First-principles data

Q: What does DFT-LDA give for Al6NbTi5 (space group Immm)?
A: The density of electronic states g(E) within roughly 0.4 eV on either side of the Fermi level is 0.811 states/eV per atom.

Task: estimate the HSE result for YSb7 (space group Cm) (middle pair).
Answer: theoretical ε(lowest unoccupied) − ε(highest occupied) 0.174 eV